Calculated properties

HSE06 ΔSCF on r2SCAN geometries gives Ga on Al's site next to Zn on Al's site in α-Al2O3 (R-3c) (charge -1, atom: Ga with 6 O at 1.87 to 2.11 Å, part of the defect) (remark: such values missed their lab check, which had only other elements) a Ga 2p XPS chemical shift vs. Ga on the Al site (q = 0) of -0.51 eV.
PBEsol predicts that a single Pd adatom on bare β-Si3N4(0001) (remark: the same calculation in r2SCAN+rVV10 missed its lab check on metal adatoms; the surface is metastable, as it has a lower form) has an adatom binding energy relative to the free atom (negative = bound) of -4.519 eV.
r2SCAN with a full core hole gives an O atom (of a hydroxyl; neighbours Ga at 1.85 Å (which has 4 O), In at 2.35 Å (6 O), In at 2.49 Å (6 O); H at 1.013 Å; 1.01 Å from the defect) at interstitial H (charge +1; as a hydroxyl; nearest metals Ga at 2.4 Å, In at 2.8 Å, Ga at 2.8 Å, In at 3.0 Å and Ga at 3.1 Å) in amorphous In-Ga-O with In:Ga = 1:2 (1 eV broadening, energy scale calibrated to ZnO's measured peak) (remark: such values missed their lab check; a learned potential made the glass) a leading-edge position of the O K-edge XAS at σ_abs = 0.25 Mb of 533.39 eV, an absorption-weighted mean photon energy ⟨E⟩ at the O K edge from 528 to 548 eV of 539.54 eV, an energy of the 1st of 5 peaks in the oxygen K-edge X-ray absorption spectrum of 535.4 eV, a hν at the 2nd of 5 O K-edge absorption maxima of 538.0 eV, an O K-edge absorption peak energy (3rd of 5 peaks) of 540.0 eV and an O K-edge XANES peak energy (peak 4 of 5) of 542.7 eV.
DD-r2SCAN gives In on Zn's site next to a vacancy of O in wurtzite ZnO (P63mc) (net spin 0 μB at charge +3 and 1 μB at charge +2, in a metastable form at charge +3) (remark: one charge is never the lowest (negative U); the pair isn't bound at some charges; one vibration describes it poorly; such barriers missed their lab check, and real ones can be far lower) an E_b (Marcus), electron capture, q = +3 of 0.28 eV, a classical hole capture barrier at charge +2 from the configuration coordinate diagram of 0.01 eV and an E_b (Marcus), hole capture, q = +2 of 0.03 eV.
HISS predicts that O interstitial in amorphous In₂O₃ (at a site where it rests at charge 0 as a peroxide ion, with O bonded to In at 2.20 Å, In at 2.49 Å, In at 2.58 Å, In at 2.65 Å, and O bonded to In at 2.21 Å, In at 2.27 Å, In at 2.31 Å, Fermi level at the conduction band minimum, against ½O2) (remark: a learned potential made the glass; not checked against measurements, and a related check on crystals missed; a single hole may be bound too weakly; one site in one model; a lower form of another sort isn't counted) has a formation energy in charge state -1 of 0.58 eV.
HSE06 gives an O vacancy holding one H (charge 0; as H on metal; the missing O was bonded to 3 Ga; nearest metals Ga at 1.8 Å, Ga at 2.1 Å, Ga at 2.3 Å, Zn at 2.8 Å and Ga at 3.1 Å) in a-In–Ga–Zn–O with cation ratio In:Ga:Zn = 1:4:1 (remark: not checked against measurements; a learned potential made the glass) an energy of charge state q minus the mean energy of states q−1 and q+1 (q is never stable when positive) of 0.34 eV.
r2SCAN+rVV10 on r2SCAN geometries gives interstitial Sr in amorphous HfO₂ (Fermi level at mid-gap) (remark: not checked against measurements; a learned potential made the glass) a minimum-energy charge state q of 2 e.
rev-vdW-DF2 predicts that the reaction Cu(P(CH3)3)(acac)* → Cu(P(CH3)3)* + acac* on Al-terminated θ-CuAl2(001) precovered with 15.9 Al per nm² (1.83 nm² cell, acac: acetylacetonate) (remark: this method missed its lab check on clean surfaces' barriers; the saddle has no imaginary mode on a rigid slab; it binds differently on the clean surface; the clean surface's value is doubtful) has a TS energy shift, covered minus clean surface, gas-referenced of 0.78 eV.